- Ag₂Cs₃I in No. 123: vdW-DF2 bulk modulus 10 GPa
- C₄H₁₂P₁₀S₈ in No. 2: r2SCAN+D3(BJ) bulk modulus 15 GPa
- GaLa₂Te in No. 123: DFT-r2SCAN bulk modulus 53 GPa
- BiYLaO₂ in No. 123: MACE-MPA-0 (machine-learned potential) bulk modulus 68 GPa